Computed values

Task: estimate the r2SCAN+SOC result for Ni incorporated on the Rh sublattice (NiRh) in RhIrNb2 in No. 123 (12.5% Ni doping).
Answer: electronic DOS in a window of about ±0.4 eV centered on the Fermi energy 0.791 states/eV per atom

Q: What does r2SCAN+SOC give for AgCu2GaS4 in I-42m?
A: The electronic DOS in a window of about ±0.4 eV centered on the Fermi energy is 0.607 states/eV per atom.

Task: estimate the DFT-HSE06 result for a neutral Si antisite on the Mo site (SiMo) in MoTa3Si2 in No. 42 (36-atom supercell).
Answer: electronic DOS in a window of about ±0.4 eV centered on the Fermi energy 0.494 states/eV per atom

Task: estimate the HISS result for HgSn2PbTe4 in No. 10.
Answer: electronic DOS in a window of about ±0.4 eV centered on the Fermi energy 0.226 states/eV per atom

Task: estimate the DFT-PBEsol result for a neutral Ti vacancy (site 1 of 4) in Ti9NbZn2 in P4/mmm (24-atom cell) (remark: doubtful: the average over energy may be far from the value at the Fermi level itself, and can even change the other way).
Answer: electronic DOS in a window of about ±0.4 eV centered on the Fermi energy 1.264 states/eV per atom

Q: What does TASK give for P incorporated on the B sublattice (PB) in Ta3B2 in No. 127 (1 out of 12)?
A: The electronic DOS in a window of about ±0.4 eV centered on the Fermi energy is 0.221 states/eV per atom.

Q: What does LDA (VWN) give for an ultrathin sheet of WTaS2Se2?
A: The electronic DOS in a window of about ±0.4 eV centered on the Fermi energy is 0.479 states/eV per atom.

Q: What does DFT-PBEsol give for vanadium incorporated on the Mo sublattice in Al4CuMo in No. 123 (1 out of 4)?
A: The electronic DOS in a window of about ±0.4 eV centered on the Fermi energy is 0.530 states/eV per atom, the spin polarisation of the electronic states near the Fermi level is 1.59 % and the maximum local spin moment is 0.371 μB.

Q: What does DFT-PBEsol give for Ag substituting for Au in BaAuCu in P-6m2 (1 in 8) (remark: doubtful)?
A: The electronic DOS in a window of about ±0.4 eV centered on the Fermi energy is 0.410 states/eV per atom.

Task: estimate the SOGGA result for Ga3Ni4Y2Si in No. 115.
Answer: electronic DOS in a window of about ±0.4 eV centered on the Fermi energy 0.637 states/eV per atom

Task: estimate the DFT-PBEsol result for Mo incorporated on the vanadium sublattice (Mo_V) (site 3 of 3) in In2V3HfC2 in No. 156 (1 out of 12).
Answer: electronic DOS in a window of about ±0.4 eV centered on the Fermi energy 0.627 states/eV per atom

Task: estimate the AM05 result for a neutral Pd antisite on the Bi site (PdBi) (4-fold site) in Sr2Pd4GeBi3 in No. 115 (30-atom supercell).
Answer: electronic DOS in a window of about ±0.4 eV centered on the Fermi energy 0.535 states/eV per atom

Task: estimate the DFT-HSE06 result for a neutral As interstitial in MnTi3C2As2 in P3m1 (32-atom cell).
Answer: electronic DOS in a window of about ±0.4 eV centered on the Fermi energy 0.355 states/eV per atom, spin polarisation of the electronic states near the Fermi level 12.82 %, net spin magnetic moment per cell 10.51 μB and maximum local spin moment 3.348 μB

Task: estimate the DFT-PBEsol result for Fe4YAs2 in No. 136.
Answer: electronic DOS in a window of about ±0.4 eV centered on the Fermi energy 1.058 states/eV per atom, spin polarisation of the electronic states near the Fermi level -11.64 %, GH 83.55 GPa, E_VRH 216.8 GPa, elastic tensor component C11 272.4 GPa and elastic tensor component C12 145.6 GPa

Task: estimate the DFT-r2SCAN result for Mg incorporated on the Nb sublattice (MgNb) in RhNb3 in No. 223 (1 out of 24).
Answer: electronic DOS in a window of about ±0.4 eV centered on the Fermi energy 0.753 states/eV per atom

Q: What does DFT-PBEsol give for Be incorporated on the Si sublattice (BeSi) in Ni3Si in No. 221 (1 out of 8)?
A: The electronic DOS in a window of about ±0.4 eV centered on the Fermi energy is 0.772 states/eV per atom.

Q: What does MS-B86bl give for Au4MgSr2Ge3 in No. 21?
A: The electronic DOS in a window of about ±0.4 eV centered on the Fermi energy is 0.396 states/eV per atom.

Task: estimate the AM05 result for a neutral Y antisite on the Cu site (YCu) in CuYMg11 in No. 12 (52-atom supercell).
Answer: electronic DOS in a window of about ±0.4 eV centered on the Fermi energy 0.494 states/eV per atom

Q: What does optB88-vdW give for B2 GaCo in No. 221?
A: The electronic DOS in a window of about ±0.4 eV centered on the Fermi energy is 0.629 states/eV per atom.

Q: What does DFT-r2SCAN give for a neutral Pt antisite on the Al site (PtAl) (site 2 of 3) in Al4PdPt3Sr2 in No. 115 (30-atom supercell)?
A: The electronic DOS in a window of about ±0.4 eV centered on the Fermi energy is 0.426 states/eV per atom.

Q: What does DFT-r2SCAN give for B incorporated on the C sublattice (B_C) (site 1 of 2) in VNb2CN2 in No. 6 (1 out of 4)?
A: The electronic DOS in a window of about ±0.4 eV centered on the Fermi energy is 0.563 states/eV per atom.

Q: What does DFT-HSE06 give for W incorporated on the Ti sublattice (WTi) (next to 8 Al and 4 Ti) in Al4AgTi3 in No. 10 (8.33% W doping)?
A: The electronic DOS in a window of about ±0.4 eV centered on the Fermi energy is 0.456 states/eV per atom.

Task: estimate the DFT-PBEsol result for Pb incorporated on the Si sublattice (PbSi) in A15 Mo3Si in No. 223 (1 out of 8).
Answer: electronic DOS in a window of about ±0.4 eV centered on the Fermi energy 0.499 states/eV per atom

Task: estimate the rMS-RPBEl result for Zn incorporated on the Al sublattice (ZnAl) in AlAg in No. 227 (1 out of 16).
Answer: electronic DOS in a window of about ±0.4 eV centered on the Fermi energy 0.348 states/eV per atom

Task: estimate the DFT-PBEsol result for Cu substituting for Co in TiCo2Ga in Fm-3m (1 in 16).
Answer: electronic DOS in a window of about ±0.4 eV centered on the Fermi energy 0.595 states/eV per atom, spin polarisation of the electronic states near the Fermi level 25.89 %, net spin magnetic moment per cell 6.185 μB and maximum local spin moment 0.740 μB

Task: estimate the HISS result for Sn3In2AlIr4 in No. 10.
Answer: electronic DOS in a window of about ±0.4 eV centered on the Fermi energy 0.240 states/eV per atom and ΔE_mix vs. P2/m Ir4In3Sn3 and P2/m Ir4Al3Sn3 -22.79 meV/atom

Q: What does DFT-r2SCAN give for Si substituting for O in magnetite (Fe3O4) in Fd-3m (12.5% Si) (remark: doubtful: the run may have ended in a false, metastable or unconverged electronic or spin state)?
A: The electronic DOS in a window of about ±0.4 eV centered on the Fermi energy is 0.675 states/eV per atom, the spin polarisation of the electronic states near the Fermi level is -56.74 %, the net spin magnetic moment per cell is 23.93 μB and the maximum local spin moment is 3.822 μB.

Q: What does HISS give for Mg incorporated on the Cu sublattice (MgCu) in auricupride (Cu3Au) (4.17% Mg doping) (remark: doubtful)?
A: The electronic DOS in a window of about ±0.4 eV centered on the Fermi energy is 0.229 states/eV per atom.

Q: What does DFT-HSE06 give for a neutral Ag-on-Pd antisite in La3Pd2Ag in R-3c (24-atom cell)?
A: The electronic DOS in a window of about ±0.4 eV centered on the Fermi energy is 0.758 states/eV per atom.

Q: What does r2SCAN+SOC give for Au3Ag2In3 in C2/m?
A: The electronic DOS in a window of about ±0.4 eV centered on the Fermi energy is 0.293 states/eV per atom.

Task: estimate the r2SCAN+SOC result for As incorporated on the Si sublattice (AsSi) (next to 1 Fe, 7 Hf and 1 Si) in FeHf2Si2 in No. 12 (1 out of 12).
Answer: electronic DOS in a window of about ±0.4 eV centered on the Fermi energy 0.504 states/eV per atom

Task: estimate the HSE12s result for Ge substituting for Al (next to 6 Al and 6 Ti) in Ti2Al3 in P4/m (1 in 24).
Answer: electronic DOS in a window of about ±0.4 eV centered on the Fermi energy 0.418 states/eV per atom